When a Ga atom (bonded to 4 O; 3.79 Å from the defect) at an O vacancy holding one H (charge -1; as H on metal; the missing O was bonded to 1 In, 1 Ga and 1 Zn; nearest metals Ga at 1.4 Å, In at 1.7 Å, Zn at 2.2 Å, Zn at 3.3 Å and In at 3.5 Å) in amorphous form of InGaZnO<sub>4</sub> is calculated with LAK on r2SCAN geometries (remark: such values missed their lab check; a learned potential made the glass; metals trap two of the electrons, and in HSE06 such forms are almost never as stable as charge +1), the ⁷¹Ga QCC (C_Q) is -9.4 MHz.